Simulation summary

Task: estimate the r2SCAN+rVV10//rev-vdW-DF2 result for the reaction SiH$_2$Cl$_2$* → SiHCl$_2$* + H* on Si-terminated Mo$_3$Si(110) precovered with 3.0 CO per nm² (cell cross-section 1.35 nm^2) (remark: not checked against measurements; an adsorbed state may be short-lived; it may split as it lands).
Answer: reaction energy E$_{rxn}$, non-interacting separate adsorbates 0.19 eV

Task: estimate the ωB97M-V//r2SCAN+rVV10 result for the etch step (*CH2)2(*O)SiF + HF(g) + NH3(g) → (*CH2)(*O)SiF2 + *CH3 + NH3(g) (HF breaking the Si-C back bond, with NH3 as the proton's relay; CH2 in place of two of the site's O neighbours) on α-cristobalite SiO2(101) with 4.9 single silanols per nm² (1.63 nm² cell) (remark: r2SCAN+rVV10 missed its lab check on barriers; a higher saddle may lie on the way; the saddle covers only a later part of the step).
Answer: activation energy E$_a$, referenced to the adsorbed state 1.96 eV and saddle-point energy relative to the separated reactants 0.57 eV

Q: What does HSE06 on r2SCAN geometries give for an O atom (bonded to 2 Ga and 1 Zn at 1.83 to 1.96 Å) (the lower in coupling of 2 such) in amorphous Ga-Zn oxide (Ga:Zn = 2:1) (defect-free, quenched sample 8) (remark: such values missed their lab check; a learned potential made the glass)?
A: The ¹⁷O QCC (C_Q) is -4.94 MHz.

Q: What does r2SCAN+rVV10 give for the etch step (*C)3Si• + ClF3(g) → (*C)3SiF + ClF2(g) (the dangling bond taking F from ClF3) on 4H-SiC(0001) surface with each topmost Si atom terminated by one H atom (supercell cross-section 0.98 nm²) (remark: a structure isn't fully relaxed; on the hexagonally stacked one of this polytype's two terraces)?
A: The length of the newly formed Si–F bond in the product is 1.61 angstrom.

Task: estimate the r2SCAN result for a-SiOₓ with x = 1.75 and one extra In atom (midgap Fermi level) (remark: not checked against measurements; the glass is a bond-switching model).
Answer: stable charge state q 1 e

Q: What does harmonic transition-state theory on rev-vdW-DF2 give for IrCl(CO)$_3$(a) → IrCl(CO)$_2$(a) + CO(a) on boron-precovered iridium (111) at 21.3 B nm⁻² (cell cross-section 1.03 nm^2) (remark: this method missed its lab check on clean surfaces' barriers; the surface itself rearranges; an adsorbed state may be short-lived; the barrier may be too high, as the path starts above the reactants' lowest state; the search may have missed a lower arrangement of the layer; may be too fast, as any rise to the separated fragments isn't counted)?
A: The log10 of the forward rate constant in s⁻¹ at 200 °C is 4.5, the log10 of the forward rate constant in s⁻¹ at 300 °C is 6.5 and the log10 of the forward rate constant in s⁻¹ at 400 °C is 7.9.

Q: What does r2SCAN+rVV10 give for one hafnium atom on an unsupported 1T-phase HfSe$_2$ monolayer with one selenium vacancy on the upper side (relaxed adsorption configuration, approached from below) (remark: this method missed its lab check)?
A: The height relative to the layer mid-plane (negative below) is -2.16 angstrom.

Q: What does HSE06 on r2SCAN+rVV10 geometries give for a bilayer of GaSe-type Ga2SSe (Se-Ga-Ga-S from the bottom) on ZrS2 in AbC AbbA stacking (sites lettered from the bottom, anions in capitals, strained to a common lattice) (remark: not checked against measurements)?
A: The computed E$_{gap}$ is 1.25 eV.

Task: estimate the HSE06 on r2SCAN+rVV10 geometries result for polar orthorhombic (Pca21) Hf0.25Zr0.75O2 with Sc on 12.5% of the cation sites and compensating vacancies on 3.12% of the O sites (stress-free, one quasi-random Zr21Hf7Sc4O62 cell) (remark: not checked against measurements).
Answer: computed E$_{gap}$ (counting any defect levels) 5.21 eV

Task: estimate the rev-vdW-DF2//r2SCAN+rVV10 result for the reaction O(surface) + 1/2 S2(g) → S(surface) + 1/2 O2(g) on initially bare rutile SnO2(110), after replacing 2.3 O per nm² by S (1.29 nm² cell) (remark: not checked against measurements; sensitive to the slab's thickness).
Answer: average ΔE of reaction over the coverage range from zero to the present coverage 1.04 eV

Q: What does ωB97M-V//PBE0-D3(BJ) give for the gas-phase reaction [SiCl2]2 → 2 SiCl2 (remark: not checked against measurements)?
A: The Gibbs free energy of reaction at 500 K and 1 bar is -6 kJ/mol and the Gibbs free energy of reaction at 700 K and 1 bar is -40 kJ/mol.

Q: What does LDA + Kubo-Greenwood on PBEsol geometries give for randomly placed As atoms on Ru sites in Ru (space group P63/mmc) (3.1 per 100 lattice sites, atoms at rest, averaged over directions)?
A: The residual resistivity ρ$_0$ is 26.2 μΩ·cm and the residual resistivity per unit defect concentration is 8.4 μΩ cm per % of sites.

Q: What does rev-vdW-DF2 give for CNH* on Si/Ti-terminated Ti$_5$Si$_3$(0001) (remark: the program warned about an electronic state; an adsorbed atom has sunk below the surface)?
A: The ω$_{max}$ of the adsorbate (harmonic) is 2352 cm^-1.

Task: estimate the r2SCAN result for yttrium diffusing by the vacancy mechanism in titanium carbide (space group Fm-3m, no. 225) (Ti-substitutional, in a pair with V_Ti, rich limits at Δμ$_i$ = 0 or zero vacancy formation energy, whichever is reached first, without other compounds) (remark: this method missed its lab check; an upper bound; a lower path may be missing; diffusion in real samples may be far faster).
Answer: activation energy of diffusion with equilibrium vacancies, Ti-rich 9.56 eV and activation energy of diffusion with equilibrium vacancies, C-rich 8.76 eV

Task: estimate the DD-PBE0 on HSE06 geometries result for a substitutional vanadium impurity at the titanium site in tetragonal strontium titanate (space group I4/mcm, no. 140) (charge 0, spin 1/2, about C1 symmetry, nucleus: O with 1 V at 1.93 Å, 1 Ti at 1.96 Å and 2 Sr at 2.67 to 2.73 Å, 1.93 Å from the atom with the most spin) (remark: some of the distortion may be the host's own).
Answer: ¹⁷O isotropic hyperfine coupling constant 2.31 MHz, ¹⁷O dipolar hyperfine coupling T (A∥ = a$_{iso}$ + 2T) -5.08 MHz, ¹⁷O quadrupole coupling constant -2.22 MHz and spin-up minus spin-down electron count in the atom's Voronoi cell 0.024 electrons

Task: estimate the B2GP-PLYP-D3(BJ)//ωB97X-D3(BJ) result for the gas-phase dissociative ionization e⁻ + Co(MeCp)(chd) → Co(chd)⁺ + MeCp + 2 e⁻ (chd: 1,3-cyclohexadiene) (remark: not checked against measurements).
Answer: thermochemical threshold at 0 K 11.09 eV

Q: What does ωB97M-V//r2SCAN+rVV10 give for the ligand transfer F* + Hhfac → hfac* + HF, which hands hfac to a top Ga atom (originally bonded to 3 N and 3 F) on GaN(0001) with 0.75 ML F (relative to top-layer Ga) (1.40 nm^2 surface supercell) (remark: not checked against measurements; the polar slab has an unscreened field)?
A: The reaction energy with the surface in its lowest-energy configuration found, separated reactants to separated products is -1.50 eV.

Task: estimate the PBEsol on HSE06 geometries result for La on Hf's site next to Si on Hf's site in monoclinic HfO2 (space group P21/c) (charge 0, spin 1/2, about C1 symmetry, nucleus: Si with 5 O at 1.67 to 1.84 Å, part of the defect, 2.99 Å from the atom with the most spin) (remark: a lower, rearranged state exists; the isotropic part lacks core polarization).
Answer: ²⁹Si a$_{iso}$ 14.7 MHz and anisotropic HF interaction constant b for ²⁹Si (defined by A∥ = a + 2b) -0.40 MHz

Q: What does r2SCAN+rVV10 give for Pca2₁ HfO$_2$ with 6.25% Nd on cation sites, compensated by vacancies on 1.56% of O sites ((111) film, +2% biaxial strain, one Hf$_{30}$Nd$_2$O$_{63}$ SQS, lowest-barrier unconstrained switching path found, 32 f.u.) (remark: not checked against measurements)?
A: The energy barrier for polarization reversal is 43.8 meV per formula unit.

Q: What does DD-PBE0 on HSE06 geometries give for Li on Ga's site next to interstitial Li in beta-Ga2O3 (space group C2/m) (charge 0, spin 1/2, on the Ga site with 4 O at a mean 1.84 Å, about C1 symmetry, nucleus: Ga with 4 O at 1.82 to 1.86 Å, 3.31 Å from the atom with the most spin) (remark: a lower, rearranged state exists)?
A: The ⁶⁹Ga quadrupolar coupling constant C$_Q$ is 16.2 MHz and the spin-up minus spin-down electron count in the atom's Voronoi cell is -0.002 electrons.

Task: estimate the PBEsol on r2SCAN geometries result for zinc interstitial in amorphous SrTiO$_3$ (q = +2, mean over supercells) (remark: not checked against measurements; a learned potential made the glass).
Answer: migration barrier over 10 Å from the lowest-energy site 1.77 eV

Q: What does r2SCAN ΔSCF on r2SCAN+rVV10 geometries give for a C atom (bonded to H, O and 2 C) of intact adsorbed AlMe2(OiPr) on silicon (100) surface (2×1) whose dimers each carry one hydrogen atom and one NH$_2$ group, with all the groups on the same side of the row (adsorbate coverage of 0.85 per nm²) (remark: not checked against measurements)?
A: The carbon 1s core-electron binding energy shift (ΔCEBE) relative to C bonded to H, O and 2 C in gaseous (CH3)2AlOCH(CH3)2 is -1.83 eV, the initial-state part of the C 1s shift (relative to C bonded to H, O and 2 C in gaseous AlMe2(OiPr)) is -0.53 eV and the core-hole screening contribution to the C 1s shift relative to C bonded to H, O and 2 C in gaseous dimethylaluminium isopropoxide is -1.30 eV.

Task: estimate the r2SCAN result for a Zn atom (bonded to 4 O; 2.45 Å from the defect) at interstitial H (charge +1; as a hydroxyl; nearest metals In at 2.4 Å, Zn at 2.4 Å, Zn at 2.5 Å, Zn at 2.6 Å and Zn at 2.7 Å) in amorphous In-Ga-Zn oxide (In:Ga:Zn = 2:1:3) (remark: not checked against measurements; a learned potential made the glass; without the cell's charged background, about 0.2 eV higher per unit of positive charge; with the core hole its sign may differ).
Answer: Zn 1s binding energy shift in the initial-state approximation, relative to the Zn mean in the pristine film 0.00 eV and initial-state chemical shift of the Zn 1s XPS binding energy from the same atom's defect-free value 0.18 eV

Task: estimate the rev-vdW-DF2 result for the reaction Al(acac)I2* → Al(acac)I* + I* on Al/Cu-terminated η2-CuAl(001) (axes b < c < a) (acac: acetylacetonate) (remark: this method puts whole depositions too far uphill).
Answer: reaction energy E$_{rxn}$, non-interacting separate adsorbates -0.65 eV